BN in F-43m, C on B's site next to interstitial H, charge +1, spin 1/2, about C3v symmetry, nucleus: B with 4 N at 1.53 to 1.57 Å, 2.3 Å from the atom with the most spin, mean of 3 alike by DD-PBE0 on HSE06 geometries → ¹¹B isotropic HFCC 18.8 MHz, b(¹¹B) (A∥ = a + 2b) 2.24 MHz, ¹¹B quadrupolar coupling constant CQ 0.63 MHz, site spin magnetisation (Voronoi-cell integration) 0.020 electrons